Computed values

Sr3Fe2MoO9 (P-3c1) by r2SCAN+U -> net magnetic moment 0.00 μB/atom
MgZn3Te4 (I-42m) by phonons at Γ and the response to a field (r2SCAN+rVV10) -> static permittivity, as AMSET was given it 9.5, polar phonon's effective energy 27 meV
Sr<sub>4</sub>Pd<sub>5</sub>PtP<sub>6</sub> (Immm, #71) by the Boltzmann equation for a metal (r2SCAN, scaled by Ziman's formula, with PBEsol's spin-orbit correction) -> phonon-limited resistivity at 77 K by Ziman's formula in r2SCAN, with any correction for spin-orbit coupling 11.66 μΩ cm
Sm<sub>6</sub>OsO<sub>12</sub> (R-3, #148) by DFT-r2SCAN -> bulk modulus 148 GPa
D03 Fe<sub>3</sub>Al by r2SCAN+DMFT at 600 K with a fixed double counting, paramagnetic, with an assumed rate for phonons -> resistivity at 600 K by DMFT 201 μΩ cm, paramagnet's Seebeck coefficient at 600 K by DMFT -26 μV/K
Li4Ba3As4 (Immm) by r2SCAN+rVV10 -> volume 24.0 Å³/atom
Li3ZnAl2 (I41/amd) by DFT-r2SCAN -> density 2.57 g/cm³, energy above competing phases -4 meV/atom, cohesive energy 2.47 eV/atom, states at Fermi level 0.20 per eV per atom
YNiIn (P-62m, #189) by DFT-r2SCAN -> net magnetic moment 0.00 μB/atom
La5O2NS4 (P21/m) by HSE06+D3 -> calculated band gap 2.57 eV
Ta<sub>3</sub>W<sub>4</sub> (I4/mmm, #139), (112)-oriented surface by DFT-r2SCAN -> surface energy 3.36 J/m2
Zr<sub>6</sub>Tc<sub>5</sub>Au (Immm, #71) by DFT-r2SCAN -> volume 17.9 Å³/atom
Ni<sub>2</sub>SbTe (P-6m2, #187) by DFT-PBEsol -> formation energy -0.26 eV/atom
In2HfS3 (P21/m), (001) surface by r2SCAN+rVV10 -> surface energy 0.29 J/m2
Ni3AlO6 (P21/m) by DFT-r2SCAN -> largest atomic moment 0.89 μB, magnetisation 0.00 T, lead of parallel spins over the best other order -2 meV per magnetic atom
defect chalcopyrite HgGa<sub>2</sub>Te<sub>4</sub> (I-4, #82), (102)-oriented surface by r2SCAN+rVV10 -> surface energy 0.47 J/m2
Sc<sub>2</sub>InN (P6<sub>3</sub>/mmc, #194) by Boltzmann equation in the hybrid HSE06 (remark: without scattering by electrons; metallic, and in good metals electrons carry most of the heat; the lattice part leaves out scattering by electrons, so may be too high) -> electronic thermal conductivity by Wiedemann Franz at 300 K (r2SCAN) 34.00 W/(m K), ratio of the best direction's lattice thermal conductivity to the worst's at 300 K by the Boltzmann equation in HSE06 1.51, lattice thermal conductivity in its worst direction at 300 K by the Boltzmann equation in HSE06 7.98 W/(m K), mean lattice thermal conductivity at 300 K by the Boltzmann equation in HSE06 10.66 W/(m K)
Hf<sub>2</sub>Bi (C2/m, #12) by r2SCAN+rVV10 -> volume 23.2 Å³/atom
ScZr<sub>4</sub>N<sub>5</sub> (I4/m, #87) by r2SCAN, with independent particles -> film's extinction coefficient k at 365 nm 0.48, film's refractive index n at 365 nm 1.58
ZrSeS (P3m1, #156) by DFT-HSE06 -> calculated least direct gap 2.00 eV
HfSnO<sub>4</sub> (Cmmm, #65), (100)-oriented surface by DFT-r2SCAN -> ionization energy 7.65 eV
LiScO<sub>2</sub> (I4<sub>1</sub>/amd, #141) by Boltzmann equation in r2SCAN -> share of the lattice thermal conductivity that is tunnelling between modes at 300 K by the Boltzmann equation in r2SCAN 11.59 %, ratio of the best direction's lattice thermal conductivity to the worst's at 300 K by the Boltzmann equation in r2SCAN 1.05, lattice thermal conductivity in its worst direction at 300 K by the Boltzmann equation in r2SCAN 5.65 W/(m K), mean width of the phonons, as a share of their frequency, in r2SCAN at 300 K 6.3 %, mean lattice thermal conductivity in r2SCAN at 300 K 5.82 W/(m K)
Y<sub>3</sub>Au<sub>3</sub>Sb<sub>4</sub> (I-43d, #220) by r2SCAN0 -> net magnetic moment 0.00 μB/atom
Dy<sub>3</sub>CuSiS<sub>7</sub> (P6<sub>3</sub>, #173) by DFT-r2SCAN (remark: 4f moments left out) -> net magnetic moment 0.00 μB/atom
TmIrSn (P-62m, #189), (10-10)-oriented surface by DFT-r2SCAN -> work function 3.72 eV